Calculated properties

[r²SCAN with a full core hole] amorphous Ga-Zn mixed oxide with a molar Ga-to-Zn ratio of 5:1, O atom (neighbours Ga at 1.85 Å (which has 4 O), Ga at 1.92 Å (5 O), Zn at 2.02 Å (4 O)), quenched sample no. 8, free of defects, convolved with a 1 eV broadening function, energies calibrated on the observed peak of ZnO (remark: not checked against measurements; a learned potential made the glass): cross section at the 1st of 2 maxima in the O K-edge NEXAFS spectrum = 1.40 Mb, maximum cross-section σ_max of O K-edge absorption peak 2 of 2 = 0.77 Mb
[r²SCAN with half a core hole] amorphous mixed oxide of indium, gallium and zinc in the atomic proportions 5:1:3, O atom (neighbours Zn at 2.02 Å (which has 4 O), In at 2.04 Å (4 O), Zn at 2.13 Å (4 O), In at 2.23 Å (6 O); 2.51 Å from the defect) at an O vacancy (charge +2; the missing O was bonded to 2 In and 2 Zn; nearest metals In at 2.1 Å, Zn at 2.2 Å, In at 2.6 Å, Zn at 2.8 Å and In at 3.4 Å), 1 eV line broadening, absolute energy scale set by the measured peak of ZnO (remark: not checked against measurements; a learned potential made the glass): cross section at the 1st of 3 maxima in the O K-edge NEXAFS spectrum = 1.24 Mb, maximum cross-section σ_max of O K-edge absorption peak 2 of 3 = 0.82 Mb, O K-edge XAS peak height (absolute cross section, 3rd of 3 peaks) = 0.70 Mb
[r²SCAN with a full core hole] amorphous mixed oxide of indium, gallium and zinc in the atomic proportions 2:1:3, O atom (neighbours Zn at 1.94 Å (which has 3 O), Zn at 1.97 Å (3 O), Zn at 2.01 Å (4 O), Zn at 2.06 Å (4 O); 3.24 Å from the defect) at an O vacancy (charge 0; the missing O was bonded to 2 In and 2 Zn; nearest metals In at 1.3 Å, Zn at 2.1 Å, In at 2.4 Å, Zn at 3.1 Å and Zn at 3.1 Å), 1 eV line broadening, absolute energy scale set by the measured peak of ZnO (remark: not checked against measurements; a learned potential made the glass): cross section at the 1st of 4 maxima in the O K-edge NEXAFS spectrum = 0.87 Mb, maximum cross-section σ_max of O K-edge absorption peak 2 of 4 = 1.12 Mb, O K-edge XAS peak height (absolute cross section, 3rd of 4 peaks) = 0.85 Mb, maximum cross-section of the 4th of 4 peaks in the O K-edge absorption spectrum = 0.52 Mb
[r²SCAN with half a core hole] amorphous In-Zn oxide (In:Zn = 1:5), O atom (neighbours Zn at 1.89 Å (which has 4 O), Zn at 1.97 Å (4 O), Zn at 1.98 Å (4 O), Zn at 2.05 Å (4 O)), defect-free, quenched sample 5, 1 eV broadening, energy scale calibrated to ZnO's measured peak (remark: not checked against measurements; a learned potential made the glass): cross section at the 1st of 2 maxima in the O K-edge NEXAFS spectrum = 1.04 Mb, maximum cross-section σ_max of O K-edge absorption peak 2 of 2 = 1.13 Mb